Q: What does DD-r2SCAN give for the lithium-oxygen pair (Li<sub>Ga</sub>–O<sub>N</sub>) in wurtzite GaN (total spin moment of 1 μB in the 0 charge state and 0 μB in the -1 charge state)?
A: The mass-weighted displacement ΔQ between charge states 0 and -1 is 1.90 amu^½ Å and the maximum atomic displacement between charge states 0 and -1 is 0.27 Å.

Q: What does HSE give for the germanium-vacancy pair (Ge<sub>Al</sub>–V<sub>O</sub>) in α-Al<sub>2</sub>O<sub>3</sub> (total spin moment of 1 μB in the -2 charge state and 0 μB in the -3 charge state) (remark: the same atoms are lower as another defect)?
A: The mass-weighted displacement ΔQ between charge states -2 and -3 is 2.34 amu^½ Å and the maximum atomic displacement between charge states -2 and -3 is 0.19 Å.

Task: estimate the HSE result for O on C's site next to a vacancy of C in 4H-SiC in P63mc (on the hexagonal site of C and the quasi-cubic site of C, net spin 1 μB at charge +3 and 0 μB at charge +2) (remark: one charge is never the lowest (negative U); the pair isn't bound at some charges).
Answer: mass-weighted displacement ΔQ between charge states +3 and +2 1.36 amu^½ Å and maximum atomic displacement between charge states +3 and +2 0.15 Å

Q: What does HSE give for lithium replacing aluminum (Li<sub>Al</sub>) in w-AlN (total spin moment of 1 μB in the -1 charge state and 0 μB in the -2 charge state)?
A: The mass-weighted displacement ΔQ between charge states -1 and -2 is 1.16 amu^½ Å and the maximum atomic displacement between charge states -1 and -2 is 0.25 Å.

Task: estimate the DD-r2SCAN result for C on Si's site next to interstitial F in diamond cubic Si in Fd-3m (net spin 1 μB at charge 0 and 0 μB at charge -1, in a metastable form at charge -1) (remark: one charge is never the lowest (negative U); one charge would lose its carrier to a band).
Answer: mass-weighted displacement ΔQ between charge states 0 and -1 1.95 amu^½ Å and maximum atomic displacement between charge states 0 and -1 0.31 Å

Q: What does HSE give for the aluminum-silicon pair (Al<sub>Si</sub>–Si<sub>N</sub>) in β-Si<sub>3</sub>N<sub>4</sub> (nitrogen site having 3 silicon neighbours, mean distance 1.73 Å, excess of spin-up over spin-down worth 1 μB at charge +3 and 0 μB at charge +2, charge +3 relaxed to a metastable form) (remark: it has rearranged away from the named sites; one charge is never the lowest (negative U))?
A: The mass-weighted displacement ΔQ between charge states +3 and +2 is 1.43 amu^½ Å and the maximum atomic displacement between charge states +3 and +2 is 0.12 Å.

Task: estimate the HISS result for gold replacing hafnium (Au<sub>Hf</sub>) in ordered Hf<sub>0.5</sub>Zr<sub>0.5</sub>O<sub>2</sub> in Pc, No. 7 (total spin moment of 1 μB in the -2 charge state and 0 μB in the -3 charge state) (remark: it has rearranged away from the named sites).
Answer: mass-weighted displacement ΔQ between charge states -2 and -3 12.15 amu^½ Å and maximum atomic displacement between charge states -2 and -3 0.80 Å

Q: What does r²SCAN give for the vacancy-vacancy pair (V<sub>Hf</sub>–V<sub>O</sub>) in monoclinic HfO<sub>2</sub> in P2<sub>1</sub>/c, No. 14 (on O bonded to 3 Hf at 2.08 Å on average, magnetization 1 μB per cell at charge -1 and 0 μB per cell at charge -2) (remark: one charge is never the lowest (negative U))?
A: The mass-weighted displacement ΔQ between charge states -1 and -2 is 3.35 amu^½ Å and the maximum atomic displacement between charge states -1 and -2 is 0.33 Å.

Q: What does HISS give for an oxygen monovacancy (V<sub>O</sub>) in tetragonal GeO<sub>2</sub> (total spin moment of 0 μB in the +2 charge state and 1 μB in the +1 charge state) (remark: one charge is never the lowest (negative U))?
A: The mass-weighted displacement ΔQ between charge states +2 and +1 is 2.41 amu^½ Å and the maximum atomic displacement between charge states +2 and +1 is 0.26 Å.

Task: estimate the HISS result for silver replacing gallium (Ag<sub>Ga</sub>) in cubic GaP (total spin moment of 1 μB in the -1 charge state and 0 μB in the -2 charge state).
Answer: mass-weighted displacement ΔQ between charge states -1 and -2 1.78 amu^½ Å and maximum atomic displacement between charge states -1 and -2 0.07 Å

Task: estimate the DD-r2SCAN result for S on O's site next to interstitial H in α-quartz SiO2 in P3221 (net spin 1 μB at charge +2 and 0 μB at charge +1, in a metastable form at charge +1) (remark: the same atoms are lower as another defect; the pair isn't bound at some charges).
Answer: mass-weighted displacement ΔQ between charge states +2 and +1 2.94 amu^½ Å and maximum atomic displacement between charge states +2 and +1 0.23 Å

Q: What does HSE give for the gallium-vacancy pair (Ga<sub>Zn</sub>–V<sub>Zn</sub>) in wurtzite ZnO (total spin moment of 2 μB in the +1 charge state and 1 μB in the 0 charge state)?
A: The mass-weighted displacement ΔQ between charge states +1 and 0 is 2.56 amu^½ Å and the maximum atomic displacement between charge states +1 and 0 is 0.17 Å.

Task: estimate the HSE result for chromium replacing tin (Cr<sub>Sn</sub>) in tetragonal rutile SnO<sub>2</sub> (total spin moment of 2 μB in the 0 charge state and 3 μB in the -1 charge state).
Answer: mass-weighted displacement ΔQ between charge states 0 and -1 1.07 amu^½ Å and maximum atomic displacement between charge states 0 and -1 0.09 Å

Task: estimate the HISS result for cobalt replacing titanium (Co<sub>Ti</sub>) in anatase TiO<sub>2</sub> in I4<sub>1</sub>/amd, No. 141 (total spin moment of 4 μB in the -1 charge state and 3 μB in the -2 charge state).
Answer: mass-weighted displacement ΔQ between charge states -1 and -2 1.44 amu^½ Å and maximum atomic displacement between charge states -1 and -2 0.18 Å

Task: estimate the HSE result for Ag on Zr's site in monoclinic ZrO2 in P21/c (net spin 0 μB at charge +1 and 1 μB at charge 0) (remark: the same atoms are lower as another defect; the spin is unsure; one charge is never the lowest (negative U)).
Answer: mass-weighted displacement ΔQ between charge states +1 and 0 3.82 amu^½ Å and maximum atomic displacement between charge states +1 and 0 0.65 Å